Simulation summary

Q: What does r2SCAN+rVV10 give for In₂Al₃BiSb₄ (112̄0) (R3m, no. 160)?
A: The E_vac − E_VBM is 5.0 eV.

Q: What does r2SCAN+rVV10 give for ordered In₀.₂Al₀.₈P (120) (I4̄, no. 82)?
A: The E_vac − E_VBM is 5.9 eV.

Task: estimate the r²SCAN result for the (010) surface of M'-YTaO4 (P2/c).
Answer: E_vac − E_VBM 7.9 eV

Q: What does r²SCAN give for ordered Sn₀.₂₅Ge₀.₂₅Si₀.₅ (120) (Pna2₁, no. 33)?
A: The E_vac − E_VBM is 4.8 eV.

Q: What does r2SCAN+rVV10 give for MgBe₄Se₅ (001) (P2₁, no. 4)?
A: The E_vac − E_VBM is 6.5 eV.

Q: What does r²SCAN give for a (100)-oriented surface of TaO(AsO₄) (Pnma, no. 62)?
A: The E_vac − E_VBM is 9.0 eV.

Task: estimate the r²SCAN result for HfSnO₄ (010) (Pmc2₁, no. 26).
Answer: E_vac − E_VBM 7.8 eV

Q: What does r²SCAN give for LiZr₃TaN₆ (010) (Fdd2, no. 43)?
A: The E_vac − E_VBM is 4.5 eV.

Task: estimate the r²SCAN result for a (111̄)-oriented surface of baddeleyite (ZrO₂).
Answer: E_vac − E_VBM 6.8 eV

Task: estimate the r2SCAN+rVV10 result for ordered In₀.₈Ga₀.₂N (100) (P4₂/mnm, no. 136).
Answer: E_vac − E_VBM 5.3 eV

Task: estimate the r²SCAN result for the (100) surface of NaBiTe2 (Fd-3m).
Answer: E_vac − E_VBM 5.1 eV

As measured, AlN (P63mc) has an ionisation energy of 9.5 eV (air-exposed epitaxial film, unchanged after sputter and anneal, synchrotron ARUPS).
Task: estimate the r²SCAN result for the (10-10) surface of wurtzite AlN (P63mc).
Answer: E_vac − E_VBM 5.8 eV

Q: What does r2SCAN+rVV10 give for Bi₂O₂ICl (001) (Pmma, no. 51)?
A: The E_vac − E_VBM is 6.9 eV.

Task: estimate the r2SCAN+rVV10 result for AlSiS₃ (0001) (R3̄, no. 148).
Answer: E_vac − E_VBM 6.3 eV

Task: estimate the r2SCAN+rVV10 result for 2H-NbS₂ (0001) (P6₃/mmc, no. 194).
Answer: E_vac − E_VBM 6.3 eV

Q: What does r²SCAN give for the (0001) surface of ZrW2O8 (P-3m1)?
A: The E_vac − E_VBM is 9.3 eV.

Q: What does r2SCAN+rVV10 give for Cs₂RbBiTe₃ (101) (Pnma, no. 62)?
A: The E_vac − E_VBM is 4.0 eV.

Q: What does r²SCAN give for the (10-10) surface of Ba3Pd2S (P63/mmc)?
A: The E_vac − E_VBM is 2.5 eV.

Task: estimate the r²SCAN result for LuTiTaO₆ (101) (P2₁/c, no. 14).
Answer: E_vac − E_VBM 7.6 eV

Q: What does r²SCAN give for B₄C (010) (Cm, no. 8)?
A: The E_vac − E_VBM is 5.5 eV.

Q: What does r²SCAN give for the (001) surface of PtSiS (Pbca)?
A: The E_vac − E_VBM is 5.9 eV.

Task: estimate the r2SCAN+rVV10 result for LiAlO₂ (101) (Pnma, no. 62).
Answer: E_vac − E_VBM 4.8 eV

Task: estimate the r2SCAN+rVV10 result for AgMoOF₅ (001) (P1̄, no. 2).
Answer: E_vac − E_VBM 7.8 eV

Task: estimate the r²SCAN result for Al₂PON₃ (001) (P2₁/m, no. 11).
Answer: E_vac − E_VBM 8.0 eV